crystal & space group & case & functional & remark & calculated band gap [eV] \\
\hline
RbAuF6 & R-3 & +0.5% biaxial strain in the (0001) plane & DD-RSH-CAM & - & 8.6 \\
ilmenite-type ZnSiO3 & R-3 & +2% biaxial strain in the (10-10) plane & HSE06 & - & 5.5 \\
Be3 Cd1 Hg3 S7 & R3m, No. 160 & - & HSE06 & - & 1.2 \\
As1 Ir1 Te1 & Pca21, No. 29 & -2.25% strain along [010], no Poisson relaxation & r2SCANh & - & 1.5 \\
Al1 Ru3 Sn1 Y1 & P63/mmc, No. 194 & - & LDA (VWN) & - & 0.0 \\
Ba1 Ca3 Ge4 O12 & Pm, No. 6 & - & B1WC & - & 2.8 \\
Ag3 Cu1 Se2 & R32, No. 155 & -0.5% isotropic strain within the (11-20) plane & vdW-DF-C09 & - & 0.0 \\
Ge1 Pd1 Pt1 & P63mc, No. 186 & -1.2% isotropic strain within the (0001) plane & r2SCAN & - & 0.0 \\
Ir3NiSi2 & Ibam & - & HSE06 & - & 0.0 \\
Cr1 Ir3 Mn2 & Amm2, No. 38 & with the lattice vectors of CrIr3Ru2 & vdW-DF2 & doubtful & 0.0 \\
La1 Sn1 & Pm-3m, No. 221 & - & BEEF-vdW & - & 0.0 \\
KBrCl6 & C2/m & +3% shear strain between [100] and [010] & optB86b-vdW & - & 2.0 \\
Al1 O6 Y3 & R3, No. 146 & - & r2SCAN & - & 5.2 \\
Hf1 O8 Ta2 Ti1 & P2/m, No. 10 & 5 GPa & HSE06 & - & 0.0 \\
Al2 Hf6 O1 & P-3m1, No. 164 & - & HSE06 & - & 0.0 \\
Ce2 S2 Te1 & I4/mmm, No. 139 & - & HSE06 & doubtful & 1.2 \\